Calculated properties

At the HSE06 level, the (10-11) surface of AlB2-type CrB2 (space group P6/mmm) (5.8 Å film) shows a DOS near EF (about ±0.2 eV) of 0.132 states/eV per atom, a spin polarisation in the vicinity of the Fermi level of 18.33 % and a largest on-site spin moment of 1.747 Bohr magnetons.
At the r2SCAN+SOC level, the (110) surface plane of Ru₅ZrSc₄ (space group P4/mmm, no. 123) (6.8 Å thick) shows a DOS near EF (about ±0.2 eV) of 1.048 states/eV per atom.
According to v2-sregTM, a (0001) film of Mg4IrCu2 (about 14 Å thick (on the ordered crystal's own axes), with In for the outermost Mg) has a DOS near EF (about ±0.2 eV) of 0.445 states/eV per atom.
At the PBEsol level, the (100) surface of YTiIr2Al (space group I-4m2) (6.0 Å film) shows a DOS near EF (about ±0.2 eV) of 0.584 states/eV per atom.
At the SG4 level, BiSnAg (space group R-3m, no. 166) shows a DOS near EF (about ±0.2 eV) of 0.297 states/eV per atom.
At the r2SCAN level, the (11-20) surface plane of BiInAu (space group P6₃mc, no. 186) (4.5 Å thick) shows a DOS near EF (about ±0.2 eV) of 0.700 states/eV per atom.
At the PBEsol level, the (101) surface plane of Mn₂BaGe₂ (space group I4/mmm, no. 139) (11.5 Å thick) shows a DOS near EF (about ±0.2 eV) of 0.659 states/eV per atom, a spin polarisation in the vicinity of the Fermi level of -13.37 % and a largest on-site spin moment of 2.983 Bohr magnetons.
According to HSE06, the (100) surface of Au3Cu (space group I4/mmm) (9.9 Å film) has a DOS near EF (about ±0.2 eV) of 0.210 states/eV per atom.
At the r2SCAN+D3(BJ) level, the (110) surface of TiV4Pt5 (space group P4/mmm) (3.8 Å film) shows a DOS near EF (about ±0.2 eV) of 1.192 states/eV per atom.
At the LDA level, the (100) surface plane of YMg₅Ca₂ (space group I4/mmm, no. 139) (13.3 Å thick) (remark: doubtful) shows a DOS near EF (about ±0.2 eV) of 0.708 states/eV per atom.
At the HSE03 level, the (001) surface plane of Pt₂W (space group Cmcm, no. 63) (11.3 Å thick) shows a DOS near EF (about ±0.2 eV) of 0.393 states/eV per atom.
At the PBEsol level, the (100) surface plane of Cr₂Zr₃N₅ (space group C2/m, no. 12) (17.5 Å thick) shows a DOS near EF (about ±0.2 eV) of 0.349 states/eV per atom, a spin polarisation in the vicinity of the Fermi level of -25.16 % and a largest on-site spin moment of 2.165 Bohr magnetons.